Calculated properties

Crystal  Space group  Case  Method  Remark  Result
Zn4PbTe2Se3  Cm  -  GGA-PBEsol  without LO-TO splitting  highest phonon wavenumber at q = 0 (without LO–TO splitting) 221 cm-1
defect chalcopyrite Ga2MnS4  -  (001) plane strained biaxially by +1.5%  PBEsol+DMFT  -  maximum long-time d-shell magnetic moment in the paramagnetic phase 4.792 Bohr magnetons; max. instantaneous d moment 4.814 Bohr magnetons